AlMo(001) surface in Fd-3m, film thickness 6.2 Å
functional: PBEsol
density of states within about 0.2 eV of the Fermi level: 0.628 states/eV per atom

OSc6Sn2(0001) surface in P-3m1, film thickness 10.2 Å
functional: PBEsol
density of states within about 0.2 eV of the Fermi level: 1.335 states/eV per atom

PdGa3Sn in P21/m, (010) surface, 5.8 Å film
functional: HSE06
remark: doubtful
density of states within about 0.2 eV of the Fermi level: 0.312 states/eV per atom

Mo2Sb3(100) surface in C2/m, film thickness 17.8 Å
functional: PBEsol
density of states within about 0.2 eV of the Fermi level: 0.478 states/eV per atom